Simulation summary

[r2SCAN+rVV10] a shorted capacitor of polar (Pca21) Hf0.5Zr0.5O2 (001) between Mo(110) electrodes, 8 cation planes thick, ordered alloy, bcc Mo strained to fit the film, abrupt single-domain model, polarization counted from cubic fluorite, with Sr in place of all the outermost cations and 1 O removed for each outermost cation at its top interface, polarized away from the top interface, planes counted from the interface that the polarization points away from (remark: not checked against measurements): mean cation Bader charge in cation plane 7 = 2.66 e, mean cation Bader charge in cation plane 8 = 2.29 e
[r2SCAN+rVV10] a shorted capacitor of polar (Pca21) Hf0.5Zr0.5O2 (001) between Ti-ended TiN(111) electrodes, 8 cation planes thick, ordered alloy, rock-salt TiN strained to fit the film, abrupt single-domain model, polarization counted from cubic fluorite, with Y in place of all the outermost cations and 1/2 O removed for each outermost cation at its top interface, polarized toward the top interface, planes counted from the interface that the polarization points away from (remark: not checked against measurements): mean cation Bader charge in cation plane 7 = 2.65 e, mean cation Bader charge in cation plane 8 = 1.91 e